DFT-r2SCAN run on a-InZnO (In:Zn = 2:1), O atom (bonded to 2 In and 1 Zn at 1.92 to 2.07 Å), defect-free, quenched sample 1 (remark: such values missed their lab check; a learned potential made the glass) finished: ¹⁷O C_Q = 5.40 MHz, EFG asymmetry parameter η = 0.55
rev-vdW-DF2 run on Cl₂ adsorbed on a bare RuAl(110) slab, coverage 1.00 per nm², reacted: split into 2 × Cl (on Al and Ru), 1 Cl-Cl bond opened (remark: the same calculation in r2SCAN+rVV10 missed its lab check) finished: reaction energy for chemisorption from the gas, with reaction at the surface (negative = exothermic) = -4.66 eV
r²SCAN+rVV10 run on α-quartz SiO₂(0001) with 9.7 geminal silanols per nm², after replacing 9.7 OH per nm² by F, 1.44 nm² cell finished: modification-induced vacuum level shift, measured against the potential deep inside the slab = 0.94 eV
DD-r²SCAN run on beta-silicon nitride, H interstitial adjacent to the H interstitial, in its lowest form at each charge (remark: the pair may not be bound; not checked against measurements) finished: charge-state -2 relaxation volume, Fermi level pinned to the valence band edge = 7.9 Å³, ΔV_rel (q = -2, EF = EC) = 3.4 Å³, change in formation energy per unit tensile biaxial strain in the (001) plane for charge state -2 with the Fermi level at the valence band maximum = -308 meV/%, lowest slope of formation energy vs. tensile strain among defect orientations, uniaxial stress along [100], charge -2, Fermi level at the valence band maximum = -110 meV/%, max. dE_f/dε over orientations (uniaxial stress ∥ [100], tensile ε > 0, q = -2, EF = E_VBM) = -49 meV/%
RPBE//rev-vdW-DF2 run on dissociation step *Si(CH₃)(OH) → *SiCH₃ + *OH on the (0001) facet of Ru finished: activation energy from the adsorbed reactant = 0.78 eV
harmonic transition-state theory on r²SCAN+rVV10//rev-vdW-DF2 run on NiSi(010) surface step CHNH₂(ad) → CNH₂(ad) + H(ad) (Ni/Si-terminated, cell edges b < a < c) (remark: the same calculation in rev-vdW-DF2 missed its lab check on barriers) finished: log₁₀ of the forward rate constant kf (s⁻¹) at 200 °C = 1.9, log₁₀ of the forward rate constant kf (s⁻¹) at 300 °C = 4.1, log₁₀ of the forward rate constant kf (s⁻¹) at 400 °C = 5.7, log10 of the reverse rate constant in s⁻¹ at 300 °C, per site at unit coverages = 4.7
DFT-r2SCAN run on zincblende SiGe (space group F4̄3m, No. 216), Ge-site Sn, an ordered alloy, charge 0 (remark: such values missed their lab check; metastable, as the same atoms form a lower defect; one k-point can split like atoms by about 0.3 eV) finished: initial-state Ge 2p BE shift vs. the perfect crystal (avg. of 11 atoms, 4.0 Å from defect center) = -0.01 eV
rev-vdW-DF2 run on OH/H-terminated Si(100)-(2×1) (one of each per dimer, all OH on the same side of the dimer row), band of the symmetric C-H stretch of CH3 bonded to Si (3 modes per cell) at the reacting site after the step O-H* + SiMe3(NMe2) → O-SiMe3* + HNMe2, 1.2 nm² cell (remark: not checked against measurements; the product may have lower forms) finished: integrated IR absorption intensity per cell, polarised along the surface normal = 3.2 km/mol
r²SCAN+rVV10 run on charge-compensated V-doped monoclinic Hf₀.₅Zr₀.₅O₂ (P21/c) with V on 12.5% of the metal sites and metal vacancies on 3.12% of the metal sites, stress-free, one quasi-random Zr14Hf13V4O64 cell (remark: not checked against measurements) finished: mean high-frequency relative permittivity = 4.98
HSE06 on r²SCAN geometries run on a-GaZnO (Ga:Zn = 1:1), interstitial H (charge 0; as H on metal; nearest metals Zn at 1.7 Å, Zn at 2.4 Å, Ga at 2.6 Å, Zn at 2.9 Å and Ga at 3.0 Å) (remark: not checked against measurements; a learned potential made the glass; this form is never the stable one in HSE06) finished: square root of the second central moment of the full EPR spectrum due to In, Ga and H hyperfine interactions = 17.9 mT, overall ESR hyperfine broadening from In, Ga and H nuclei (standard deviation σ, single dominant nucleus excluded) = 1.1 mT, fractional spin participation ratio in a supercell of approximately 160 atoms = 0.032
r²SCAN-D4//ωB97X-D3(BJ) run on the gas-phase reaction Ru(C2H5)Cp(CO)2 + SiCl(OSiH3)3 → RuCpCl(CO)2 + Si(OSiH3)3(CH2CH3), second reactant: a molecular model of a chloride; surface modeled: silica (remark: not checked against measurements) finished: H(TS) − ΣH(isolated starting reactants) at 298 K for step 1 of 2 on the singlet path = 165.2 kJ mol⁻¹
LAK on r²SCAN geometries run on melt-quenched amorphous InGaZnO₄ (quench rate 3 K/ps), O atom (bonded to 1 In, 1 Ga and 2 Zn; 2.74 Å from the defect) at an O vacancy holding one H (charge +1; as H on metal; the missing O was bonded to 2 Ga and 1 Zn; nearest metals Ga at 1.8 Å, Ga at 2.0 Å, Zn at 2.7 Å, Zn at 2.9 Å and Zn at 3.2 Å) (remark: such values missed their lab check; a learned potential made the glass; the sign means little, as η is near 1) finished: ¹⁷O C_Q = 2.46 MHz
r²SCAN+rVV10//rev-vdW-DF2 run on H₂O* → OH* + H* on Al/Ir-terminated IrAl(110) (remark: not checked against measurements) finished: reaction energy with each species adsorbed separately = -0.73 eV
PBEsol (partly with r²SCAN force constants) + T-matrix and Boltzmann transport run on bixbyite In2O3 (space group Ia-3), Cr on In's site, C2-symmetric In site, charge +1, 2 unpaired electrons, no free-carrier scattering, 1e20 defects/cm³ (remark: the same calculation in r2SCAN missed its lab check on dopants that give free carriers; leaves out scattering by the defect's spin or reorientation) finished: mode-averaged phonon scattering rate at 0.5 THz due solely to defect-induced mass disorder = 0.0050 ns⁻¹, mode-averaged phonon scattering rate at 1 THz due solely to defect-induced mass disorder = 0.077 ns⁻¹, mode-averaged phonon scattering rate at 1.5 THz due solely to defect-induced mass disorder = 0.38 ns⁻¹, mode-averaged phonon scattering rate at 2 THz due solely to defect-induced mass disorder = 1.2 ns⁻¹, mode-averaged phonon scattering rate at 3 THz due solely to defect-induced mass disorder = 6.3 ns⁻¹, mode-averaged phonon scattering rate at 4 THz due solely to defect-induced mass disorder = 23 ns⁻¹
DFT-r2SCAN run on molybdenite (molybdenum disulfide) (space group P6₃/mmc, No. 194), S-site N adjacent to Mo-site Nb, 2H polytype, at the measured lattice, charge 0, Cs symmetry, atom: the defect's N, with 2 Mo and 1 Nb as neighbours finished: Einstein wavenumber ν̃_E in the stiffest direction with the remaining atoms held fixed = 578 cm^-1, single-atom vibrational frequency along the axis of intermediate stiffness with all other atoms frozen = 563 cm^-1, Einstein wavenumber along the softest principal axis (all other atoms fixed) = 533 cm^-1
PW6B95-D3(BJ)//ωB97X-D3(BJ) run on reaction of TaCl₅ with HCOOH to form Ta(HCOO)Cl₄ and HCl in the gas phase (remark: the same calculation in ωB97M-V missed its lab check on activation energies) finished: enthalpy barrier at 298 K with respect to the free reactants on the singlet potential energy surface = -0.1 kJ mol⁻¹